Mg2SSe (P3m1); DFT (r2SCAN); energy relative to the R-3m structure -0.23 meV/atom